{"compound": "Nb2RuPt6", "space_group": "C2/m", "method": "r2SCAN", "Bader partial charge averaged over Nb sites [e]": 1.61, "Bader partial charge averaged over Ru sites [e]": -0.06, "Bader partial charge averaged over Pt sites [e]": -0.53}
{"compound": "TiTa4W3", "space_group": "Pmmm", "method": "r2SCAN", "elastic stiffness C11 [GPa]": 359, "elastic stiffness C12 [GPa]": 162, "elastic stiffness C13 [GPa]": 165, "elastic stiffness C22 [GPa]": 351, "elastic stiffness C23 [GPa]": 172, "elastic stiffness C33 [GPa]": 344}